DFT results

Sr<sub>2</sub>CaMg<sub>3</sub> (110) (P4/mmm, tetragonal), 5.7 Å thick film
functional: r2SCAN+rVV10
surface energy: 0.58 J/m²

MgZn<sub>2</sub>Te<sub>3</sub> (110) (C222<sub>1</sub>, orthorhombic), 17.7 Å thick film
functional: hybrid DFT (HSE06)
surface energy: 0.42 J/m²